Rh2HfSi in Fm-3m; r2SCAN meta-GGA; ⟨ε_2^inter⟩ (λ = 800–2500 nm) 14.6; mean absorption cross section per unit volume of a small sphere in water at wavelengths from 700 to 1350 nm 8.0 μm² per μm³; mean absorption cross section per unit volume of a small sphere in water at wavelengths from 400 to 700 nm 7.1 μm² per μm³
TaNiO4 in I41md, no. 109, gap: G0W0, wavelength: 193, period: 100, width: 30, height: 150; r2SCAN with the gap of VASP's G0W0@r2SCAN, with independent particles; optical constant n of the film at a wavelength of 193 nm 1.53; imaginary refractive index k of the film at 193 nm 1.46
Sr4GaSi3 in Pmm2; DFT (PBEsol); lowest plasma frequency ω_p along any direction 0.75 eV; plasma frequency maximized over polarization directions 2.65 eV; plasma frequency along the a axis 2.62 eV; plasma frequency ω_p along b 2.65 eV; ħω_p,c 0.75 eV; rms Fermi velocity 3.91 10⁵ m/s
V2HfO6 in P42/mnm, no. 136; a symmetry test for piezoelectricity; maximum energy harvesting figure of merit e31,f²/ε 0.0 GPa; hydrostatic piezoelectric charge coefficient 0.0 pC/N; max. piezoelectric shear coefficient d_shear 0.0 pC/N; maximum thickness-shear electromechanical coupling coefficient k² 0.0 %
TaRh6In5 in P-3m1; r2SCAN meta-GGA; formation energy -0.51 eV atom⁻¹
triclinic TaBiO4; r2SCAN meta-GGA; formation energy -2.42 eV atom⁻¹
Co3Sc2Si in P63/mmc, no. 194; r2SCAN meta-GGA; formation energy -0.52 eV atom⁻¹
ZnBa2F6 in I4/mmm, no. 139; HSE06 hybrid DFT; calculated direct gap E_g^dir 8.12 eV
ZnCd3Te4 in P-43m, no. 215; r2SCAN+rVV10; formation energy -0.52 eV atom⁻¹
Sr3MgIn in Cmcm; DFT-LDA; net spin moment 0.00 Bohr magnetons per atom
Be2MgTe3 in Cc, no. 9; Boltzmann equation in r2SCAN+rVV10; coherence fraction κ_C/(κ_P + κ_C) at 300 K from r2SCAN BTE calculations 0.72 %; r2SCAN Boltzmann-transport lattice thermal conductivity anisotropy (highest/lowest direction) at 300 K 1.09; lowest directional κ_L at 300 K (r2SCAN+vdW) 14.7 W/(m K); mean relative phonon linewidth at 300 K (BTE, r2SCAN) 0.53 %; isotropic average of the lattice thermal conductivity tensor at 300 K (Boltzmann transport, r2SCAN meta-GGA) 15.46 W/(m K)
Sn2Ir2Ac in P4/nmm, no. 129; r2SCAN meta-GGA; formation energy -0.66 eV atom⁻¹
RhPbTe in P21/c, no. 14; r2SCAN meta-GGA; volumetric mass density 10.16 g cm⁻³; formation energy ΔE_cp relative to the most competing phases -47 meV per atom; atomisation energy per atom 3.91 eV atom⁻¹; N(E_F) 0.15 per eV per atom
CaB2C2 in I4/mcm, no. 140; a photodiode's simulation (drift-diffusion, with HSE06's gap and carriers and r2SCAN+rVV10's spectrum) (remark: for evenly absorbed light, since the calculation absorbs none); photodiode 3 dB bandwidth 39.28 GHz; saturation photocurrent per unit area 17345.1 A/cm²
SnAl2Cl8 in C2/c, no. 15; r2SCAN+rVV10; V/N 27.7 A^3/atom
orthorhombic perovskite ScSmO3; HSE06, on the structure from r2SCAN; HSE06 electronic dielectric constant 4.19
MgZn4Se5 in I-4, temperature: 300; r2SCAN meta-GGA; lattice thermal conductivity along [001] at 300 K obtained by solving the BTE with r2SCAN force constants 12.51 W/(m K)
InO2H in Pmn21, no. 31; r2SCAN with independent particles and HSE06's gap, at long wavelengths; long-wavelength birefringence in the independent-particle approximation 0.009; n(0) (IPA) 1.88
SnBe2GeP4 in I-4, no. 82; r2SCANh; net spin moment 0.00 Bohr magnetons per atom
Au2PtMgO4 in P2/m, no. 10; HSE06 hybrid DFT; calculated direct gap E_g^dir 1.57 eV; calculated fundamental gap including spin–orbit effects 0.83 eV; volumetric mass density 11.03 g cm⁻³; formation energy ΔE_cp relative to the most competing phases -10 meV per atom
SnBeAg2Te4 in I-4, no. 82; r2SCAN meta-GGA; shear modulus G 18 GPa; E-modulus 47 GPa
Hg3SbI2Cl in Pm, no. 6; r2SCAN+rVV10; volumetric mass density 6.92 g cm⁻³; formation energy ΔE_cp relative to the most competing phases 53 meV per atom; atomisation energy per atom 1.66 eV atom⁻¹
cubic perovskite PaKO3, (3 1 0) surface; r2SCAN meta-GGA; surface energy σ 1.12 J/m^2
Cd4HgS5 in R3m, no. 160; r2SCAN meta-GGA; phonon thermal conductivity κ_ph in the direction where it is highest, from the Boltzmann equation with r2SCAN at 300 K 3.24 W/(m K)